| formula | symmetry | case | theory | remark | substitution energy [eV] |
|---|---|---|---|---|---|
| Ba₂Zn₄In₃Sn intermetallic | P4̄m2 | Au incorporated on the Zn sublattice (Au_Zn) (site 2 of 3), 1 out of 16 | r2SCAN | - | -0.58 |
| Mo₃Pd₁₃ intermetallic | Amm2 | Ni incorporated on the Pd sublattice (Ni_Pd) (site 1 of 7), 1 out of 26 | r2SCAN | - | 0.38 |
| BaCaCuAl intermetallic | R3m | Ni incorporated on the Al sublattice (Ni_Al), 1 out of 7 | r2SCAN | - | 0.52 |
| D0c Pt₃Al | - | Li incorporated on the Al sublattice (Li_Al), 1 out of 8 | r2SCAN | doubtful: the cell's symmetry or starting geometry may have kept it from a lower structure | 1.60 |